DFT results

We ran PBEsol on orthorhombic Ge₂SSe in Pmc2₁, #26 and found that its harmonic average of the effective mass of holes over crystal directions is 0.427 m0.
When monoclinic Zn₂GeSiN₄ in Pc, #7 is calculated with PBE, the harmonic average of the effective mass of holes over crystal directions is 1.099 m0.
We ran RPBE on monoclinic Mg₂SiGeO₆ in Cm, #8 and found that its harmonic average of the effective mass of holes over crystal directions is 3.342 m0 and its ΔH_mix relative to MgGeO₃ (C2/m) and MgSiO₃ (C2/m) is 15.00 meV atom⁻¹.
When monoclinic MgZn₃Cd₂O₆ in Cm, #8 is calculated with AM05+U (remark: doubtful), the harmonic average of the effective mass of holes over crystal directions is 0.629 m0.
We ran PBE on Lu4AlGa3O12 in R3 and found that its harmonic average of the effective mass of holes over crystal directions is 1.855 m0 and its ΔH_mix relative to LuAlO₃ (R32) and LuGaO₃ (R32) is -0.211 meV atom⁻¹.
We ran PBEsol on CsRbH2 in R-3m (remark: doubtful) and found that its harmonic average of the effective mass of holes over crystal directions is 0.684 m0.
We ran TPSS on monoclinic InGaO3 in C2/m (remark: doubtful) and found that its harmonic average of the effective mass of holes over crystal directions is 0.625 m0.
We ran PBE+D3(BJ) on monoclinic Sn₃S₅Se in Cm, #8 (remark: doubtful) and found that its harmonic average of the effective mass of holes over crystal directions is 0.807 m0.
We ran PBEsol on monoclinic Na₃BSe₃ in C2/c, #15 and found that its harmonic average of the effective mass of holes over crystal directions is 1.408 m0.
We ran rVV10 on monoclinic SnPbGe₂Se₄ in Pm, #6 and found that its harmonic average of the effective mass of holes over crystal directions is 0.421 m0, its G_VRH is 15.38 GPa, its Hill Young's modulus EH is 39.45 GPa, its highest zone-center phonon frequency of the computed cell is 206.0 1/cm, its ΔH_mix relative to SnGeSe₂ (Pmc21) and PbGeSe₂ (Pmc21) is 2.378 meV atom⁻¹ and its Poisson's ratio (Hill) is 0.283.
When monoclinic Zn₂InAl₃O₈ in Cm, #8 is calculated with r2SCAN (remark: doubtful), the harmonic average of the effective mass of holes over crystal directions is 2.027 m0.
When monoclinic WMoS₂Se₂ in Pm, #6 is calculated with r²SCAN+D3(BJ), the harmonic average of the effective mass of holes over crystal directions is 0.798 m0.
We ran PBE on monoclinic YScIn₂Al₈N₁₂ in Cm, #8 and found that its harmonic average of the effective mass of holes over crystal directions is 1.512 m0 and its ΔH_mix relative to ScInAl₄N₆ (Cm) and YInAl₄N₆ (Cm) is 3.992 meV atom⁻¹.
We ran PBEsol on monoclinic Cu₄Zn₂HfTiSe₈ in C2, #5 (remark: doubtful) and found that its harmonic average of the effective mass of holes over crystal directions is 0.633 m0.
We ran PBEsol on monoclinic Mg₈ZnCdO₁₀ in C2/m, #12 and found that its harmonic average of the effective mass of holes over crystal directions is 1.984 m0 and its ΔH_mix relative to Mg₄ZnO₅ (Immm) and Mg₄CdO₅ (Immm) is 1.830 meV atom⁻¹.
When LiH in Fm-3m is calculated with PBE, the harmonic average of the effective mass of holes over crystal directions is 0.422 m0 and the highest zone-center phonon frequency of the computed cell is 1033 1/cm.
We ran LDA on MgCdZn2O4 in Amm2 and found that its harmonic average of the effective mass of holes over crystal directions is 0.452 m0.
We ran PBE on Y4O4TeSe in Cmmm and found that its harmonic average of the effective mass of holes over crystal directions is 0.478 m0.
We ran PBEsol on vacancy-ordered double perovskite cesium hexachloroplatinate and found that its harmonic average of the effective mass of holes over crystal directions is 3.310 m0 and its highest zone-center phonon frequency of the computed cell is 333.5 1/cm.
We ran PBE+D3(BJ) on a two-dimensional (2D) nanosheet of poitevinite (H₂CuSO₅) (1 ML) (remark: doubtful) and found that its harmonic average of the effective mass of holes over crystal directions is 1.837 m0.
We ran PBE on trigonal NaLi₂Cu₃Cl₆ in P31m, #157 (remark: doubtful) and found that its harmonic average of the effective mass of holes over crystal directions is 1.477 m0.
We ran GLLB-SC on monoclinic Sn₂S₃Se in Cm, #8 (remark: doubtful) and found that its harmonic average of the effective mass of holes over crystal directions is 0.794 m0.
We ran PBE+D3 on rhombohedral InGaSSe in R3m, #160 and found that its harmonic average of the effective mass of holes over crystal directions is 0.246 m0.
We ran SCAN on monoclinic In₂Al₃Ga₃As₈ in C2, #5 and found that its harmonic average of the effective mass of holes over crystal directions is 0.145 m0.